## amorphous In-Ga-Zn-O (In:Ga:Zn = 1:3:6), Zn atom (bonded to 4 O; to 5 O without the defect; 3.52 Å from the defect) at an O vacancy holding one H (charge +1; as H on metal; the missing O was bonded to 1 Ga and 3 Zn; nearest metals Zn at 1.6 Å, Ga at 2.3 Å, Zn at 2.5 Å, Ga at 3.0 Å and Zn at 3.2 Å)
LAK on r2SCAN geometries results
remark: such values missed their lab check; a learned potential made the glass
⁶⁷Zn quadrupole coupling constant (C_Q): 15.6 MHz